{"formula": "(101)-oriented alpha-cristobalite SiO2 with a silanol number of 4.9 OH/nm2 (all single silanols)", "case": "reaction O-SiH2I* + H → O-SiH2* + HI (ligand's removal by a hydrogen atom; following O-H* + SiH2I2 → O-SiH2I* + HI; the grafted Si is bonded to one O of the surface), simulation cell of area 1.63 nm²", "xc": "rev-vdW-DF2//r²SCAN+rVV10", "remark": "not checked against measurements; no saddle was found", "forward barrier from the adsorbed state [eV]": 0.27, "maximum rise in energy from any state to a later one on the full reaction and desorption profile [eV]": 0.27}
{"formula": "Si0.5Ge0.5(100)-(2×1), with one Cl on each dimer atom", "case": "reaction Cl* + GeH4 → H* + GeH3Cl, 1.22 nm² cell", "xc": "HSE06-D3(BJ)//r²SCAN+rVV10", "remark": "r2SCAN+rVV10 missed its lab check on barriers; one random arrangement of the alloy", "activation energy Ea referenced to the adsorbed state [eV]": 1.35, "apparent barrier (transition state vs. separated reactants) [eV]": 1.16}
{"formula": "H-Si(111) surface with each top Si atom singly terminated", "case": "etch step (*Si)SiH2Cl + HCl(g) → *SiH + SiH2Cl2(g) (HCl breaking the last Si-Si back bond), in-plane cell area of 1.15 nm²", "xc": "HSE06-D3(BJ)//r²SCAN+rVV10 with a ωB97M-V cluster correction", "remark": "r2SCAN+rVV10 missed its lab check on barriers", "forward barrier from the adsorbed state [eV]": 1.69, "E(TS) − E(separated reactants) [eV]": 1.48, "backward barrier from the surface-bound products [eV]": 2.36}
{"formula": "amorphous Si3N4 with 4.3×10¹⁴ cm⁻² NH2 and 4.3×10¹⁴ cm⁻² NH", "case": "reaction N-H* + SiHCl3 → N-SiCl3* + H2, supercell area of 1.16 nm²", "xc": "HSE06-D3(BJ)//r²SCAN+rVV10", "remark": "r2SCAN+rVV10 missed its lab check on barriers; includes a surface proton's move; its edge-sharing tetrahedra may be unusually reactive; one patch of a glass that a learned potential made; other bonds change too; the slab has a lower form", "activation energy Ea referenced to the adsorbed state [eV]": 0.99}
{"formula": "bare Cu(100)", "case": "reaction Hf(NEtMe)4 → C12H31HfN4* + H* (by C-H scission; Hf(NEtMe)4 = tetrakis(ethylmethylamido)hafnium), 1.01 nm² cell", "xc": "optB88-vdW//r²SCAN+rVV10", "remark": "r2SCAN+rVV10 missed its lab check on barriers; crowded by its periodic images", "activation energy Ea referenced to the adsorbed state [eV]": 1.08, "apparent barrier (transition state vs. separated reactants) [eV]": -0.74}
{"formula": "H-passivated Ge(110)", "case": "reaction SiHCl3(g) + H* → SiHCl2* + HCl(g) (exchange with a surface group; the two bonds swap partners) at a surface Ge atom, surface supercell of 1.36 nm²", "xc": "rev-vdW-DF2//r²SCAN+rVV10", "remark": "not checked against measurements", "Ea (relative to the adsorbed state) [eV]": 2.04, "apparent activation energy (TS relative to the separated reactants) [eV]": 1.78, "backward barrier from the adsorbed products [eV]": 1.44, "maximum uphill energy along the full pathway through desorption, from any state to any later one [eV]": 2.04}
{"formula": "pristine (100) surface of TiN", "case": "reaction [C4H9S]* + Mo(C6H6)2 → [C4H9S]Mo(C6H6)* + C6H6 at a full inhibitor layer of butanethiol (bound by BuSH → C4H9S* + ½ H2; 5.6 per nm²), less one molecule per cell,, supercell area of 1.78 nm²", "xc": "r²SCAN+rVV10", "remark": "not checked against measurements; from a constrained structure, not a true saddle; the reference layer relaxed to a lower form", "activation energy Ea referenced to the adsorbed state [eV]": 3.41}
{"formula": "clean P-terminated Ge(001)-(2×1)", "case": "reaction 2 P (top layer) → P2(g) + a dimer vacancy (desorption of a group V dimer) at the two atoms of one dimer (bare P and bare P), surface supercell of 2.56 nm²", "xc": "r²SCAN+rVV10", "remark": "not checked against measurements; for the first to leave a perfect terrace; no saddle was found", "activation energy [eV]": 4.64}
{"formula": "bare W(110)", "case": "reaction CH3SO3* → CH3* + SO2* + O* at a full inhibitor layer of methanesulfonic acid (bound by MeSO3H → CH3SO3* + ½ H2; 6.1 per nm²), 1.48 nm² cell", "xc": "r²SCAN+rVV10", "remark": "this method missed its lab check on layers' densities and losses; other bonds change too", "activation barrier [eV]": 1.59, "largest Ea from a path minimum [eV]": 2.86}
{"formula": "bare Ir(111)", "case": "reaction NMe2* + H* → HNMe2 (ligand's removal by adsorbed hydrogen; following HNMe2 → NMe2* + H*), 1.02 nm² cell", "xc": "r²SCAN+rVV10", "remark": "not checked against measurements", "activation energy [eV]": 0.75, "backward barrier from the adsorbed products [eV]": 1.20, "maximum uphill energy along the full pathway through desorption, from any state to any later one [eV]": 1.71}
{"formula": "amorphous Si46N32C26H28 (SiCN:H, [H] = 21 at.%)", "case": "reaction Si-C + HF → Si-F + H-C of one molecule with one Si-C bond, at the bond with the lowest-energy activated complex found", "xc": "PBE0-D3(BJ) on r²SCAN+rVV10 geometries", "remark": "barely checked against measurements; the glass is a bond-switching model; this glass's gap and easiest reactions may be those of defects; probably about 0.2 eV too low, to judge by coupled cluster on molecules", "transition-state energy above the molecule's lowest state beside the bond [eV]": 0.33}
{"formula": "amorphous HfO2 with 6.7 OH per nm²", "case": "reaction HfI4 → HfI3* + I*, 1.19 nm² cell", "xc": "ωB97M-V//r²SCAN+rVV10", "remark": "r2SCAN+rVV10 missed its lab check on barriers; one patch of a glass that a learned potential made", "activation energy Ea referenced to the adsorbed state [eV]": 0.75, "apparent barrier (transition state vs. separated reactants) [eV]": -2.49}